Calculated properties

ScSiS₃ (space group R3̄) / r2SCAN / formation energy -1.4 eV per atom
monoclinic SiAs (space group C2/m) / HSE06+D3 / formation energy -0.1 eV per atom